Computed values

- splitting of Ru(C2H4)Cl(CO)3* into co-products RuCl(CO)3* and C2H4* on the (0001) face of ruthenium: harmonic transition-state theory on optB88-vdW//rev-vdW-DF2 (remark: the same calculation in rev-vdW-DF2 missed its lab check on barriers; a ligand is bound by another atom than usual; only an estimate, as no saddle converged) log10 of the forward rate constant in s⁻¹ (200 °C) 5.9, log10 of the forward rate constant in s⁻¹ (300 °C) 7.4, log10 of the forward rate constant in s⁻¹ (400 °C) 8.5
- cyclo[CCHCHCHCH]* + O* → cyclo[CCCHCHCH]* + OH* on Mo(111): harmonic transition-state theory on r2SCAN+rVV10//rev-vdW-DF2 (remark: the same calculation in rev-vdW-DF2 missed its lab check on barriers) log10 of the forward rate constant in s⁻¹ (200 °C, per site at unit coverages) 3.2, log10 of the forward rate constant in s⁻¹ (300 °C, per site at unit coverages) 4.9, log10 of the forward rate constant in s⁻¹ (400 °C, per site at unit coverages) 6.1, log10 of the backward rate constant in s⁻¹ (300 °C, per site at unit coverages) 2.5